DFT results

mBEEF run on monoclinic Ag3Au5Ca2In4Mg2 (space group #8) (remark: doubtful: it includes the strain energy of another functional's geometry) finished: energy of mixing from CaMgAu4In2 and CaMgAg4In2 in the R-3m structure = -26.96 meV/atom